DFT results

With RPBE//rev-vdW-DF2, we obtain for the reaction CHCHCCHO* + O* → CHCHCCO* + OH* on Ru(10-15) (remark: not checked against measurements) a ΔE of reaction with adsorbates at infinite separation of 0.24 eV.
With PBEsol on HSE06 geometries, we obtain for Ti on Ga's site in wurtzite GaN (P63mc) (charge 0, spin 1/2, about Cs symmetry, nucleus: N with 3 Ga at 1.93 to 1.96 Å and 1 Ti at 1.99 Å, 1.99 Å from the atom with the most spin) an isotropic part of the nitrogen-14 hyperfine tensor of -0.02 MHz, an axial part b of the ¹⁴N hyperfine interaction (A∥ = a_iso + 2b) of 0.19 MHz, a C_Q(¹⁴N) of -1.55 MHz and a Voronoi atomic spin population ρ of 0.003 electrons.
With DFT (LDA), we obtain for wurtzite GaN alloyed with Zn and Si at 8.33% and 8.33% of the cation sites, respectively (single-domain (0001) epitaxial film, 0% biaxial strain, alloy modeled by one Ga40Zn4Si4N48 SQS) (remark: not checked against measurements) a piezoelectric constant e33 of 0.78 C/m², a piezoelectric constant e31 of -0.48 C/m², a piezoelectric constant e15 of -0.31 C/m² and a piezoelectric stress constant e31,f of a clamped thin film of -0.68 C/m².
With PBE0-D3(BJ)//ωB97X-D3(BJ), we obtain for the electron-attachment-induced cleavage of vapor-phase CH2FCHF2 into neutral CH2FCHF and the atomic fluorine anion (parent molecule: 1,1,2-trifluoroethane) (remark: not checked against measurements) a thermodynamic threshold energy at 0 K of 1.68 eV.
With RPBE//rev-vdW-DF2, we obtain for the reaction CHOH* → COH* + H* on Al/Co-terminated CoAl(110) (remark: not checked against measurements) a ΔE of reaction with adsorbates at infinite separation of -1.02 eV.
With r2SCAN+rVV10, we obtain for wurtzite AlN with B on 16.7% of the cation sites and Y on 16.7% of the cation sites (stress-free, one quasi-random Al32B8Y8N48 cell) an effective coordination of N atoms of 2.6 and an average length of bonds to N of 1.751 Å.
Calculations on the V_Nb–H complex in niobium nitride (P-6m2) (H coordination: 2 Nb + 4 N) with DFT (r2SCAN) (remark: not checked against measurements) yield a binding energy of interstitial hydrogen to the vacancy excluding ZPE (positive for attraction) of 0.66 eV and an interstitial H–vacancy binding energy including zero-point energy (positive = attractive) of 0.70 eV.
With DFT (r2SCAN), we obtain for V_O near the a-HfO2/a-In3GaZn2O8 interface (0.5 Å deep in a-In3GaZn2O8, measured from interface 1) (remark: one site in one model; one charge is only metastable; the glass itself may hold the carrier; a lower structure may be missing; the same calculation in HSE06 missed its lab check) a trap energy E_T − E_V for the +2/+1 transition, with respect to the a-In3GaZn2O8 valence band of 1.43 eV.